{"formula": "IrSi", "sg": "Pnma", "case": "point defect V_Si", "xc": "PBEsol + transition-state theory with r2SCAN vibrations", "remark": "the same calculation in r2SCAN missed its lab check on diffusion in compounds; the perfect crystal would probably distort at 0 K; the crystal distorts easily, so it may depend on the cell", "base-10 logarithm of the b-axis defect diffusivity in cm²/s at 300 °C": -12.7}
{"formula": "CH3F on (010)-oriented NiSi with a mixed Ni/Si terminating layer (crystal axes chosen so that b < a < c)", "xc": "RPBE//rev-vdW-DF2", "remark": "the same calculation in rev-vdW-DF2 missed its lab check", "adsorption energy ΔE_ads (exothermic negative) [eV]": 0.11, "ΔEf (vs. CH4(g), HF(g), H2(g)) [eV]": 1.32}
{"formula": "a-Si3N4 with 4.3 NH2/nm² and 4.3 NH/nm²", "case": "tricarbonyl(cycloheptatriene)molybdenum adsorbed on a full inhibitor layer of acetic acid (bound by AcOH + NH2* → C2H3O2* + NH3; 4.3 per nm²), surface cell area 1.16 nm², p = 10 Pa", "xc": "transition-state theory on HSE06-D3(BJ)//r2SCAN+rVV10", "remark": "not checked against measurements; one patch of a glass that a learned potential made; the slab has a lower form; with estimated vibrations", "log10 of the equilibrium fractional coverage by the intact molecule at 250 °C, ignoring reactions": -6.4}
{"formula": "(2×1)-reconstructed Ge(100) carrying one Cl on every dimer atom", "case": "etch step (*Ge)2(*GeCl)GeCl + HCl(g) → (*Ge)2GeCl2 + *GeHCl (HCl breaking the Ge-Ge dimer bond), A = 1.28 nm² per surface cell", "xc": "HSE06-D3(BJ)//r2SCAN+rVV10 with a ωB97M-V cluster correction", "remark": "r2SCAN+rVV10 missed its lab check on barriers", "activation energy Ea, referenced to the adsorbed state [eV]": 1.76, "saddle-point energy relative to the separated reactants [eV]": 1.61, "activation barrier in the reverse direction [eV]": 1.53, "overall activation barrier (maximum energy increase from any state to a subsequent one) [eV]": 1.76}
{"formula": "amorphous indium zinc oxide with an atomic In:Zn ratio of 1:1", "case": "O atom (bonded to 2 In and 2 Zn; 2.79 Å from the defect) at interstitial H (charge +1; as a hydroxyl; nearest metals Zn at 2.3 Å, Zn at 2.5 Å, In at 2.7 Å, Zn at 2.7 Å and In at 2.9 Å)", "xc": "HSE06 on r2SCAN geometries", "remark": "such values missed their lab check; a learned potential made the glass; includes a lasting rearrangement of the glass", "¹⁷O QCC (C_Q) [MHz]": 3.08}
{"formula": "δ-ZnCl2(100) surface", "case": "reaction Zn* + 2 Cl* + pyridine(g) → Zn vacancy + ZnCl2(py)(g) (py = pyridine) at a top Zn atom (originally bonded to 4 Cl), A = 1.82 nm² per surface cell", "xc": "rev-vdW-DF2//r2SCAN+rVV10", "remark": "not checked against measurements", "net reaction energy per atom removed [eV]": 1.19}
{"formula": "ferroelectric orthorhombic (Pca2_1) ZrO2(111) sandwiched between short-circuited N-terminated VN(111) electrodes", "case": "6 cation monolayers, rocksalt VN epitaxially strained to the ferroelectric, atomically sharp interfaces, monodomain, P referenced to the Fm-3m fluorite phase", "xc": "PBEsol with a finer k-mesh on r2SCAN+rVV10 geometries", "remark": "the same calculation in r2SCAN+rVV10 missed its lab check; the electrode is strained by up to 6.5%; an electrode reconstructed; includes any change in the interface's bonding", "ferroelectric modulation of the electron barrier height (polarisation away from minus towards the electrode) [eV]": -0.33}
{"formula": "the gas-phase dissociative ionization e⁻ + SiEtF3 → SiF3 + C2H5⁺ + 2 e⁻", "xc": "B2GP-PLYP-D3(BJ)//ωB97X-D3(BJ)", "remark": "not checked against measurements", "thermodynamic threshold energy at 0 K [eV]": 12.18}
{"formula": "hydroxylated m-ZrO2(-111) slab carrying 4.5 bridging OH per nm²", "case": "reaction O-H* + HfCl4 → O-HfCl3* + HCl at a full inhibitor layer of butylphosphonic acid (bound by BuPO3H2 + OH* → PC4H10O3* + H2O; 4.5 per nm²), less one molecule per cell,, slab cell with a surface area of 1.33 nm²", "xc": "rev-vdW-DF2//r2SCAN+rVV10", "remark": "not checked against measurements; other bonds change too; the reference layer relaxed to a lower form", "ΔE, separated reactants → adsorbed products [eV]": 0.32}
{"formula": "CH3CH on the Al-terminated (100) surface of RuAl", "xc": "rev-vdW-DF2", "smallest bond length between C of the adsorbate and Al of the surface [Å]": 2.05, "longest carbon-hydrogen bond length in the adsorbate [Å]": 1.11, "C–C bond distance in the adsorbate [Å]": 1.53}
{"formula": "oxygen vacancy in TaN(001)/a-HfO2/TaN(001) stack with 4.8 extra O atoms per nm²", "case": "in a-HfO2, 9.6 Å from the outermost atomic plane of the electrode at interface 2, coordinated by 4 Hf, 8.0×10¹³ cm⁻²", "xc": "LAK", "remark": "one site in one model; not checked against measurements", "formation energy at the Fermi energy of the electrode, using the O2 molecule as the chemical potential reference [eV]": 5.91, "gettering energy of this site's O at pre-existing N vacancies in the electrode (negative = favorable) [eV]": 4.28, "segregation energy of this site's O to the nearer interface (negative = segregation favored) [eV]": 3.02}
{"formula": "gaseous CCl2", "case": "name: dichloromethylene", "xc": "ωB97M-V//ωB97X-D3(BJ)", "VIE [eV]": 10.02, "adiabatic IP [eV]": 9.16, "adiabatic electron affinity [eV]": 1.53}
{"formula": "vacancy of Hf beside a vacancy of S in free-standing monolayer 1T-HfS2", "xc": "HSE06", "remark": "not checked against measurements", "binding energy of the complex for neutral pair from neutral constituents (> 0 is attractive) [eV]": 3.39}
{"formula": "aqueous cleavage of the Si-O bond of Si(OH)3-OB(OH)3⁻ (a cluster model of borosilicate glass) by F⁻", "case": "1 M etchant, 3 more waters treated explicitly, associative channel", "xc": "PBE0-D3(BJ)/SMD//B3LYP-D4", "remark": "this method missed its lab check; continuum solvation is poor at so high a charge", "relative Gibbs energy of the pre-reactive complex (25 °C, separated reactants as zero) [kJ mol⁻¹]": 18.4, "ΔG‡(TS1) vs. separated reactants (Si–F formation, 25 °C) [kJ mol⁻¹]": 67.6, "Gibbs energy change from the separated reactants to the first intermediate (adduct) at 25 °C [kJ mol⁻¹]": 62.1, "relative free energy at 25 °C of the adduct formed as the second intermediate, with the sum of the isolated reactants set to zero [kJ mol⁻¹]": 74.2, "Gibbs free energy change from the isolated reactants to transition state 3 (silicon–oxygen bond scission) at 25 °C [kJ mol⁻¹]": 82.4, "ΔG of the product complex vs. separated reactants (25 °C) [kJ mol⁻¹]": 35.1}
{"formula": "a shorted capacitor of tetragonal (P4mm) PbTiO3 (001) between Ir-ended IrAl(001) electrodes", "case": "16 cation planes thick, ending in TiO2 below and PbO above, CsCl-type IrAl strained to fit the film, abrupt single-domain model, polarized away from the top interface", "xc": "TASK on r2SCAN+rVV10 geometries", "remark": "not checked against measurements; the electrode is strained by up to 8.3%; carriers spilled into the film in r2SCAN+rVV10, so barriers and fields reflect a pinned band edge, not the interface", "out-of-plane internal field E_int in the film (positive if parallel to the polarization) [MV/cm]": -3.5}
{"formula": "scandium-doped AlN, hexagonal BN-like polymorph with planarity enforced, 16.7% cation-site doping", "case": "-1% biaxial strain relative to the wurtzite phase's (0001) plane, one Al40Sc8N48 SQS cell", "xc": "HSE06 on r2SCAN+rVV10 geometries", "remark": "not checked against measurements", "valence band maximum relative to that of the wurtzite film, aligned at the anions [eV]": 1.68, "lowest unoccupied eigenvalue with the wurtzite film's set to zero (anion alignment) [eV]": -0.45}
{"formula": "third transition state in the aqueous cleavage of the Zn-O bond of Zn(OH)(H2O)2-OZn(OH)(H2O)2 (a cluster model of an oxide of In, Ga, Zn or Sn, such as IGZO or ITO) by two HF", "case": "3 further explicit waters, etchant at 1 mol/L, its parts already together, a path on which the metal first binds the new group; at this point: Zn-O breaks", "xc": "ωB97M-V/SMD//B3LYP-D4", "IAO charge on the central Zn atom [e]": 1.57, "leaving O atom charge (IAO) [e]": -0.88}
{"formula": "gaseous YO⁺", "case": "singlet, cation of: yttrium monoxide", "xc": "ωB97X-D3(BJ)", "Y–O interatomic distance [Å]": 1.737}
{"formula": "gaseous SiH2", "case": "name: silylene", "xc": "PBE0-D3(BJ)//ωB97X-D3(BJ)", "remark": "this method's mean absolute error is over its lab check's limit", "adiabatic electron affinity [eV]": 1.24}
{"formula": "clean molybdenum (110) surface", "case": "reaction SiMe3(NHSiMe3) → C6H18NSi2* + H* (by C-H scission; SiMe3(NHSiMe3) = hexamethyldisilazane), slab cell with a surface area of 1.12 nm²", "xc": "r2SCAN+rVV10", "dTS(C–H) of the bond cleaved in the reaction [Å]": 1.44, "lower bound on the imaginary frequency along the reaction coordinate at the transition state [cm-1]": 1024}
{"formula": "the gas-phase dissociative ionization e⁻ + Ta(NEt)H3 → Ta(NEt)H2 + H⁺ + 2 e⁻", "xc": "CCSD(T)//ωB97X-D3(BJ)", "remark": "not checked against measurements", "thermodynamic threshold energy at 0 K [eV]": 17.03}
{"formula": "gas-phase dissociative ionization e⁻ + PdCl2(PMe3) → PdCl2 + PMe3⁺ + 2 e⁻", "xc": "r2SCAN-D4//ωB97X-D3(BJ)", "remark": "not checked against measurements", "thermodynamic threshold energy at 0 K [eV]": 10.63}
{"formula": "reaction Ru(acac)2(CO)2* + O* → Ru(CH3C(O)CHC(CH2)O)(acac)(CO)2* + OH* on Ru(0001)", "case": "acac: acetylacetonate", "xc": "harmonic transition-state theory on RPBE//rev-vdW-DF2", "log10 k_fwd (s⁻¹ per site, unit coverages) at 200 °C": 3.2, "log10 k_fwd (s⁻¹ per site, unit coverages) at 300 °C": 4.9, "log10 k_fwd (s⁻¹ per site, unit coverages) at 400 °C": 6.1, "base-10 logarithm of the per-site reverse rate constant in s⁻¹ at 300 °C and unit coverages": 3.4}
{"formula": "amorphous SiO2 slab terminated with OH at an areal density of 4.1 nm⁻²", "case": "etch step (*O)2SiF2 + NH3(g) → (*O)SiF2(NH2) + *OH (NH3 breaking the Si-O back bond; once the site has reacted with 1 HF), 1.45 nm² slab cell, reaction at the Si with starting bonds of 1.57 and 1.58 Å to F and 1.59 and 1.61 Å to O, of which the 1.59 Å one is cleaved", "xc": "HSE06-D3(BJ)//r2SCAN+rVV10", "remark": "one patch of a glass that a learned potential made; one site of one small amorphous model; the surface is metastable, as it has a lower form", "theoretical energy gap Eg of the thin slab with its surface states prior to the reaction [eV]": 7.41, "pre-reaction highest occupied energy level of the slab with respect to vacuum [eV]": -8.98, "slab conduction band minimum (CBM) including surface states, relative to vacuum, before reaction [eV]": -1.57}
{"formula": "SiC (4H polytype, (0001) surface, one H bound to each top Si)", "case": "reaction Mo(CO)6 → Mo(CO)5* + CO, slab cell with a surface area of 0.98 nm²", "xc": "optB88-vdW//r2SCAN+rVV10", "remark": "r2SCAN+rVV10 missed its lab check on barriers; on the hexagonally stacked one of this polytype's two terraces; the saddle may be that of another motion", "activation energy Ea referenced to the adsorbed state [eV]": 1.50, "ΔE‡ relative to the separated reactants [eV]": 1.10}
{"formula": "wurtzite Zn0.67Mg0.33O with Zr on 2.08% of the cation sites and compensating vacancies on 2.08% of the cation sites", "case": "stress-free, one quasi-random Zn30Mg16ZrO48 cell, single domain", "xc": "PBEsol", "remark": "not checked against measurements", "piezoelectric modulus e33 [C/m2]": 1.74, "piezoelectric modulus e31 [C/m2]": -0.57, "piezoelectric modulus e15 [C/m2]": -0.40, "piezoelectric modulus e31,f of a laterally clamped film [C/m2]": -1.77}
{"formula": "a-HfO2 slab with 6.7 surface OH per nm²", "case": "reaction Hf(NMe2)4 → HfC8H24N4(H)* (in which the surface's O-H bond parts, with what it took from the surface in brackets; Hf(NMe2)4 = tetrakis(dimethylamido)hafnium) at a full inhibitor layer of benzenethiol (bound by PhSH + OH* → C6H5S* + H2O; 4.2 per nm²), less one molecule per cell,, surface cell area 1.19 nm², p = 10 Pa", "xc": "transition-state theory on optB88-vdW//r2SCAN+rVV10", "remark": "not checked against measurements; an unconfirmed saddle; one patch of a glass that a learned potential made; the product can fall back, so it assumes a further step that takes 1 s; with estimated vibrations", "log10(net TOF / s⁻¹) at 150 °C, without competing reactions": -0.3, "log10(net TOF / s⁻¹) at 250 °C, without competing reactions": -4.2, "log10(net TOF / s⁻¹) at 350 °C, without competing reactions": -6.9}
{"formula": "amorphous gallium zinc oxide with an atomic Ga:Zn ratio of 2:1", "case": "Zn atom (bonded to 3 O; 2.58 Å from the defect) at interstitial H (charge -1; as a hydroxyl; nearest metals Zn at 2.6 Å, Zn at 2.6 Å, Zn at 2.6 Å, Zn at 2.7 Å and Zn at 2.7 Å)", "xc": "r2SCAN", "remark": "such values missed their lab check; a learned potential made the glass; metals trap two of the electrons, and in HSE06 such forms are almost never as stable as charge +1; includes a lasting rearrangement of the glass", "⁶⁷Zn quadrupolar coupling constant C_Q [MHz]": -21.2, "EFG tensor asymmetry": 0.40}
{"formula": "H-terminated Si(111) (one H per surface Si atom)", "case": "ordered monolayer of the alkyne C14H26 (Si-H* + R-C≡CH → Si-CH=CHR*, R = dodecyl)", "xc": "rev-vdW-DF2", "remark": "not checked against measurements; a small difference, which magnifies errors", "differential reaction energy per molecule from 3.13 to 3.91 molecules/nm² (negative = favorable) [eV]": -3.4, "differential reaction energy per molecule from 3.91 to 5.21 molecules/nm² (negative = favorable) [eV]": -0.8}
{"formula": "gaseous Ir(MeCp)(CO)", "case": "name: carbonyl(methylcyclopentadienyl)iridium", "xc": "ωB97M-V//ωB97X-D3(BJ)", "remark": "the singlet is spin-contaminated, so the true gap may differ much; a ground state's spin is unsure", "S–T gap E_singlet − E_triplet (without ZPVE) [eV]": 0.07}
{"formula": "SiH4 adsorbate on a clean TiC(100) substrate", "case": "molecularly adsorbed at 0.82 per nm²", "xc": "r2SCAN+rVV10", "remark": "this method missed its lab check; at best metastable, as a reacted form is lower in r2SCAN+rVV10", "adsorbate binding energy Eb (more negative = stronger binding) [eV]": -0.84}
{"formula": "amorphous In-Ga-Zn oxide (In:Ga:Zn = 3:1:1)", "case": "In atom (bonded to 6 O; 3.44 Å from the defect) at an O vacancy (charge +2; the missing O was bonded to 2 In and 1 Ga; nearest metals Ga at 1.9 Å, In at 2.2 Å, In at 2.2 Å, In at 3.4 Å and In at 3.8 Å)", "xc": "HSE06 on r2SCAN geometries", "remark": "such values missed their lab check, which had only other elements; a learned potential made the glass; includes a lasting rearrangement of the glass", "¹¹⁵In quadrupolar coupling constant C_Q [MHz]": -207}